First-principles data

According to rev-vdW-DF2, a single In_Si defect 5.1 Å beneath the Si-terminated PtSi(011) surface (axes b < a < c) has a vertical position of In above the clean surface's outermost atoms of -5.09 Å, an off-site displacement of In of 0.08 Å, a shortest In–Pt distance of 2.62 Å, a shortest In–Si distance of 2.97 Å, an AIM atomic charge q_In of 0.76 e and a largest atomic displacement in the host lattice of 0.23 Å.